crystal	space group	theory	volume per atom [Å^3/atom]
Ba2 Bi1 Fe1 O5	Cmc21, No. 36	r2SCAN+U	17.5
Am1 Sb1 Sc1	P4/nmm, No. 129	r2SCAN+rVV10	27.4